DFT results

Crystal & Method & Remark & Closest V-H separation between the central atom and its ligands [angstrom] & d_max(V-H), center to ligand [angstrom] & IAO atomic charge at the V centre [e] & Atoms-in-molecules (AIM) charge of the central V atom [e] & Spacing between the two central atoms [angstrom] \\
\hline
gaseous [VH4]2 & PBE0-D3(BJ) & a species has a lower, rearranged form & 1.623 & 1.921 & 0.84 & 1.56 & 2.610 \\